DFT results

[r2SCAN on r2SCAN+rVV10 geometries] bare monoclinic-phase HfO2 (001) substrate, surface Hf atom (bonded to 6 O; 0.8 Å below the adsorbate-free surface's top heavy atom) beside intact adsorbed SiMe2(NMe2)2, coverage 0.95 per nm² (remark: the surface is metastable, as it has a lower form; a bond of the surface opens): Bader effective charge of hafnium in the ground state = 2.63 e, final-state partial charge on Hf from Bader analysis, including the charge of the core hole = 2.75 e